Calculations on a (11-20) slab of rhombohedral InGa4P4As (space group R3m, rhombohedral) (slab thickness = 7.9 Å) with SG4 yield a calculated band gap of 1.19 eV.
Calculations on triclinic Ga3AlP2SbAs (space group P1, triclinic) with PET-OMat-S (machine-learned potential) yield a compression modulus of 62 GPa.
Calculations on the Pt(Au) defect in L12 AuCu3 (space group Pm-3m, cubic) (substitution level 1/8) with DFT-PBEsol yield a D(E) averaged from about 0.4 eV below to about 0.4 eV above EF of 0.279 states/eV per atom.
With DFT-r2SCAN, we obtain for monoclinic BaSrCaPbSe4 (space group P2/m, monoclinic) (remark: doubtful) an orientationally averaged effective hole mass (harmonic average) of 0.528 m_0.
Calculations on a (0 0 1) slab of cubic MoPd12 (space group Im-3, cubic) (slab thickness = 11.0 Å) with DFT-r2SCAN yield a workfunction of 4.92 eV.
Calculations on a neutral Sb vacancy in Ba2Zn2AsSbF2 (space group P4mm) (32-atom cell, from the pure elements) with MACE-MPA-0+D3(BJ) (machine-learned potential) yield a formation enthalpy of 1.82 eV.
Calculations on the (100) surface of U2TlSe6 (space group Immm) (3.9 Å film) with DFT-r2SCAN (remark: doubtful) yield a magnetization M of 0.48 μ_B/atom.
With DFT-r2SCAN, we obtain for trigonal BaFeO6I (space group P312, trigonal) (remark: not the ground state) a highest spin moment of any atom of 4.054 μ_B.